alpha-quartz SiO2 in P3221, C on O's site next to N on O's site, charge 0, spin 1/2, about C1 symmetry, nucleus: Si with 3 O at 1.62 to 1.64 Å and 1 C at 1.86 Å, 1.86 Å from the atom with the most spin | PBEsol on HSE06 geometries (remark: the isotropic part lacks core polarization) | ²⁹Si isotropic hyperfine coupling constant 35.9 MHz | ²⁹Si dipolar hyperfine coupling T (A∥ = a_iso + 2T) -1.69 MHz
elemental silicon (Si), Pt_Si-F_i, charge 0, spin 1/2, about Cs symmetry, nucleus: Si with 4 Si at 2.34 to 2.37 Å, 4.02 Å from the atom with the most spin, mean of 2 alike | PBEsol on HSE06 geometries (remark: not a gapped ground state in this method; sensitive to the k-mesh; the isotropic part lacks core polarization) | ²⁹Si isotropic hyperfine coupling constant -10.4 MHz | ²⁹Si dipolar hyperfine coupling T (A∥ = a_iso + 2T) -2.42 MHz
4H-carborundum, point defect Cr_Si, 4H polytype, charge +1, spin 1/2, on the hexagonal site of Si, about C1 symmetry, nucleus: Si with 4 C at 1.87 to 1.91 Å, 3.1 Å from the atom with the most spin, the lower in isotropic coupling's size of 2 such | PBEsol on HSE06 geometries (remark: the isotropic part lacks core polarization) | ²⁹Si isotropic hyperfine coupling constant -8.45 MHz | ²⁹Si dipolar hyperfine coupling T (A∥ = a_iso + 2T) -0.98 MHz
β-trisilicon tetranitride in #176, point defect N_i, charge -2, spin 1/2, about C1 symmetry, nucleus: Si with 5 N at 1.77 to 1.86 Å, 1.79 Å from the atom with the most spin | PBEsol on HSE06 geometries (remark: this charge is never the stable one; the isotropic part lacks core polarization) | ²⁹Si isotropic hyperfine coupling constant 23.7 MHz | ²⁹Si dipolar hyperfine coupling T (A∥ = a_iso + 2T) -3.05 MHz
sinoite (disilicon dinitride oxide), point defect Al_Si, charge 0, spin 1/2, about C1 symmetry, nucleus: Si with 1 O at 1.61 Å and 3 N at 1.71 to 1.76 Å, 1.76 Å from the atom with the most spin, mean of 2 alike | DD-PBE0 on HSE06 geometries (remark: the isotropic part lacks core polarization) | ²⁹Si isotropic hyperfine coupling constant 27.3 MHz | ²⁹Si dipolar hyperfine coupling T (A∥ = a_iso + 2T) 0.22 MHz
zinc-blende SiGe in #216, Vac_Si-H_i, an ordered alloy, charge -1, spin 1, about C3v symmetry, nucleus: Si with 4 Ge at 2.40 Å, 2.4 Å from the atom with the most spin, mean of 3 alike | r2SCAN on HSE06 geometries (remark: the isotropic part lacks core polarization) | ²⁹Si isotropic hyperfine coupling constant -1.78 MHz | ²⁹Si dipolar hyperfine coupling T (A∥ = a_iso + 2T) -0.94 MHz